Calculated properties

LDA predicts that Mn_Ru in CaRuRhC2 (space group #119) (on 1 of 5 sublattice sites) (remark: doubtful: it includes the strain energy of another functional's geometry) has a substitution energy E_sub of -0.6 eV.

mBEEF predicts that Br substituting for Cl in SrO6Cl2 (space group Fdd2) (1 in 8) (remark: doubtful: it includes the strain energy of another functional's geometry) has a substitution energy E_sub of 0.5 eV.

r2SCAN predicts that P substituting for C (site 1 of 2) in GeSiC (space group Cm) (1 in 12) has a substitution energy E_sub of -0.2 eV.

r2SCAN gives I_Te in AgAl3As2Te2 (space group #115) (on 1 of 8 sublattice sites) (remark: doubtful) a substitution energy E_sub of 1.2 eV.

LDA gives Ta_Zr in Zr2N2Te (space group #164) (on 1 of 12 sublattice sites) (remark: doubtful: it includes the strain energy of another functional's geometry) a substitution energy E_sub of 1.7 eV.

vdW-DF2 predicts that vanadium at the Si position in orthorhombic SiSe2 (space group #72) (on 1 of 12 sublattice sites) (remark: doubtful: it includes the strain energy of another functional's geometry) has a substitution energy E_sub of -0.9 eV.

PBEsol predicts that Sn_Al in NiCuZnAl (space group #99) (on 1 of 8 sublattice sites) has a substitution energy E_sub of 1.3 eV.

PBEsol predicts that Nb_Hf in Sr2HfSnO6 (space group #14) (on 1 of 4 sublattice sites) has a substitution energy E_sub of 3.4 eV.

r2SCAN gives Ta_Y in YNiGe (space group #62) (on 1 of 8 sublattice sites) a substitution energy E_sub of 1.9 eV.

PBEsol gives In_Pb in LiGaPb2O6 (space group #162) (on 1 of 6 sublattice sites) a substitution energy E_sub of -0.3 eV.

r2SCAN predicts that N_O in BaB2PbO6 (space group #148) (on 1 of 24 sublattice sites) has a substitution energy E_sub of 4.7 eV.

HSE06 predicts that Cu_Mg in ordered Mg0.5Zn0.5S (space group #115) (on 1 of 8 sublattice sites) (remark: doubtful: it includes the strain energy of another functional's geometry) has a substitution energy E_sub of 3.3 eV.

BEEF-vdW gives Cd_Cu in RbCuO (space group #139) (on 1 of 12 sublattice sites) (remark: doubtful: it includes the strain energy of another functional's geometry) a substitution energy E_sub of 1.1 eV.

HSE06 gives Bi_Te in Cu2ZnSiS2Te2 (space group #42) (on 1 of 8 sublattice sites) a substitution energy E_sub of 1.5 eV.

AM05 gives Re_W (next to 8 V and 6 W) in TaV2W3 (space group #123) (on 1 of 12 sublattice sites) (remark: doubtful: it includes the strain energy of another functional's geometry) a substitution energy E_sub of -0.7 eV.

r2SCAN predicts that Pb substituting for Sn in La3Sn4Bi (space group I4/mcm) (1 in 16) has a substitution energy E_sub of 0.1 eV.